Computed values

Q: What does r²SCAN+rVV10 give for chalcopyrite lithium indium telluride in I4̄2d?
A: The bulk modulus B0 is 28 GPa.